DFT results

At the hybrid DFT (HSE06) level, interstitial O near the interface of Al2O3 on As-terminated In0.5Ga0.5As(001) (0.0 Å into the amorphous Al2O3 from interface 1, the upper As-terminated (001) face of In0.5Ga0.5As against Al2O3, bonded to 2 Al + 1 Ga at charge 0, bonded to 2 Al at charge -2) (remark: one site in one model; one charge is only metastable; the glass itself may hold the carrier; the defect moves or rebonds away from this site; this method missed its lab check) shows a Fermi level position above the In<sub>0.5</sub>Ga<sub>0.5</sub>As VBM where the stable charge state changes between 0 and -2 of 0.99 eV, an energy from the 0/-2 defect transition level up to the In<sub>0.5</sub>Ga<sub>0.5</sub>As CBM of -0.47 eV, a 0/-2 CTL referenced to the VBM of amorphous Al<sub>2</sub>O<sub>3</sub> of 5.06 eV and an E<sub>CBM</sub>(a-Al<sub>2</sub>O<sub>3</sub>) − ε(0/-2) of 0.38 eV.